rev-vdW-DF2 predicts that GaAlBSb3 (space group Cm) has a density of states within about 0.4 eV of the Fermi level of 0.312 states/eV per atom.
DFT (PBE) predicts that TaWNbAsP<sub>2</sub> (space group Cm) has a density of states within about 0.4 eV of the Fermi level of 0.315 states/eV per atom.
LAK predicts that Re<sub>3</sub>MoS<sub>5</sub>Se<sub>3</sub> (space group Pm) has a density of states within about 0.4 eV of the Fermi level of 0.329 states/eV per atom.
DFT (PBEsol) gives HfV5N6 (space group P-6m2) (on the lattice of HfNb5N6) a density of states within about 0.4 eV of the Fermi level of 0.547 states/eV per atom.
DFT (PBEsol) predicts that CoNiO2 (space group P2/m) (+2.4% biaxial strain in the (001) plane) (remark: doubtful) has a density of states within about 0.4 eV of the Fermi level of 0.935 states/eV per atom.
r2SCAN meta-GGA gives monoclinic NbWTi2O8 (space group Pm) (biaxially strained by +3.6% in the (100) plane) a density of states within about 0.4 eV of the Fermi level of 0.489 states/eV per atom.
SCAN gives HfNb<sub>5</sub>C<sub>5</sub> (space group Cm) a density of states within about 0.4 eV of the Fermi level of 0.276 states/eV per atom.
r²SCAN+D3(BJ)-ATM gives trimolybdenum phosphide (space group I-42m) (ε = -2.25% along [001], all other strain components zero) a density of states within about 0.4 eV of the Fermi level of 0.633 states/eV per atom.
optB86b-vdW gives C14 TiZn<sub>2</sub> (space group P6<sub>3</sub>/mmc) ((0001)-plane biaxial strain: +1.5%) (remark: doubtful) a density of states within about 0.4 eV of the Fermi level of 1.115 states/eV per atom.
DFT-LDA predicts that CoNi<sub>7</sub>Ge<sub>4</sub>Si<sub>4</sub> (space group Pm) has a density of states within about 0.4 eV of the Fermi level of 0.314 states/eV per atom.
DFT-LDA predicts that Pb<sub>3</sub>C<sub>2</sub>Ge (space group P3m1) has a density of states within about 0.4 eV of the Fermi level of 0.229 states/eV per atom.
r2SCAN meta-GGA predicts that tetragonal pentamolybdenum trisilicide (space group I4/mcm) has a density of states within about 0.4 eV of the Fermi level of 0.594 states/eV per atom.
DFT (PBE) gives xifengite (Fe<sub>5</sub>Si<sub>3</sub>) (+2% biaxial strain in (0001), no Poisson relaxation) a density of states within about 0.4 eV of the Fermi level of 0.873 states/eV per atom, a spin polarisation near the Fermi level of -54.54 %, a largest spin moment on one atom of 1.972 μB, an energy relative to the unstrained cell of 12.32 meV/atom and a mean in-plane stress, positive in tension of 8.304 GPa. Measurements on unstrained Fe5Si3 (Mn5Si3 type, P63/mcm) find an ordered moment of 1.55 μB (for Fe, other of two inequivalent Fe sites).
DFT (PBE) predicts that HfFe<sub>6</sub>Ga<sub>6</sub> (space group Immm) has a density of states within about 0.4 eV of the Fermi level of 0.576 states/eV per atom, a spin polarisation near the Fermi level of -28.50 % and a largest spin moment on one atom of 1.781 μB.
PBE+D3(BJ) predicts that MoReS<sub>4</sub> (space group C2/m) (+1% [001] uniaxial strain) has a density of states within about 0.4 eV of the Fermi level of 0.412 states/eV per atom, an energy relative to the unstrained cell of 0.717 meV/atom and a uniaxial stress, positive in tension of 1.452 GPa.
PBE+D3(BJ) gives W<sub>2</sub>V<sub>2</sub>S<sub>7</sub>Se (space group Pm) a density of states within about 0.4 eV of the Fermi level of 0.316 states/eV per atom, a spin polarisation near the Fermi level of -20.97 % and a largest spin moment on one atom of 0.682 μB.
DFT-LDA gives Sn<sub>3</sub>Pb<sub>3</sub>C<sub>4</sub>Ge<sub>2</sub> (space group P3m1) a density of states within about 0.4 eV of the Fermi level of 0.254 states/eV per atom.
DFT (PBE) predicts that Pb<sub>2</sub>Si<sub>4</sub>C<sub>5</sub>Ge (space group P3m1) has a density of states within about 0.4 eV of the Fermi level of 0.139 states/eV per atom.
AM05 predicts that CoAgCu (space group P3m1) has a density of states within about 0.4 eV of the Fermi level of 0.869 states/eV per atom and a largest spin moment on one atom of 1.618 μB.
DFT (PBE) gives TiTaNb<sub>4</sub>N<sub>6</sub> (space group P3m1) (strained +4.5% in shear between [0001] and [1-100]) a density of states within about 0.4 eV of the Fermi level of 0.288 states/eV per atom, an energy relative to the unstrained cell of 12.28 meV/atom and a shear stress of 8.053 GPa.
DFT (PBE) predicts that HfWN<sub>2</sub> (space group P-6) ((0001)-plane biaxial strain: -1.5%) has a density of states within about 0.4 eV of the Fermi level of 0.153 states/eV per atom, an energy relative to the unstrained cell of 10.38 meV/atom and a mean in-plane stress, positive in tension of -9.604 GPa.
r2SCAN meta-GGA gives Au<sub>2</sub>PdIn<sub>3</sub>Sn<sub>6</sub> (space group Cm) a density of states within about 0.4 eV of the Fermi level of 0.397 states/eV per atom.
DFT (PBE) gives Au<sub>6</sub>In<sub>4</sub>SnBi (space group C2/m) ((010)-plane biaxial strain: -1.2%) a density of states within about 0.4 eV of the Fermi level of 0.395 states/eV per atom and a mean in-plane stress, positive in tension of -0.965 GPa.
DFT-LDA gives Hf<sub>3</sub>Ti<sub>5</sub>N<sub>8</sub> (space group Pmmm) a density of states within about 0.4 eV of the Fermi level of 0.414 states/eV per atom.
optB86b-vdW predicts that ZrNbN<sub>2</sub> (space group R-3m) has a density of states within about 0.4 eV of the Fermi level of 0.398 states/eV per atom.
PBE+D3(BJ) predicts that PtSSe (space group P3m1) (P3m1 chemical order, 40% hetero-pairs) has a density of states within about 0.4 eV of the Fermi level of 0.201 states/eV per atom and an energy relative to the P3m1 order with 60% unlike pairs of 3.925 meV/atom.
WC predicts that TiMoN<sub>2</sub> (space group P-6) ((0001)-plane biaxial strain: +4.5%) has a density of states within about 0.4 eV of the Fermi level of 0.208 states/eV per atom.
DFT (PBEsol) predicts that RbAu<sub>4</sub>In<sub>6</sub> (space group P-6m2) has a density of states within about 0.4 eV of the Fermi level of 0.327 states/eV per atom.
DFT-LDA gives TiRu<sub>3</sub>O<sub>8</sub> (space group C2/m) (-3% [001] uniaxial strain) a density of states within about 0.4 eV of the Fermi level of 0.689 states/eV per atom, an energy relative to the unstrained cell of 2.599 meV/atom and a uniaxial stress, positive in tension of -2.551 GPa.
DFT (PBE) gives NaSbSTe (space group Pmm2) (at 4 GPa) (remark: doubtful) a density of states within about 0.4 eV of the Fermi level of 0.216 states/eV per atom.
SCAN predicts that NbWO<sub>4</sub> (space group P2<sub>1</sub>/c) (under 2 GPa pressure) has a density of states within about 0.4 eV of the Fermi level of 0.898 states/eV per atom.
rev-vdW-DF2 predicts that NbW<sub>2</sub>MoSe<sub>8</sub> (space group Pmm2) (-3.6% [001] uniaxial strain) (remark: doubtful: the average over energy may be far from the value at the Fermi level itself, and can even change the other way) has a density of states within about 0.4 eV of the Fermi level of 0.283 states/eV per atom.